Calculated properties

crystal  case  theory  closest F(molecule)···H(sheet) contact [Å]  F-H bond length in the molecule [Å]  maximum atomic displacement Δr_max within the membrane [Å]  total spin moment Ms [μB]
one HF molecule on free-standing graphene with a ten-atom hole (two fused rings) whose 8 rim atoms each carry one H  in its physisorption well  r2SCAN+rVV10  2.49  0.938  0.73  0.00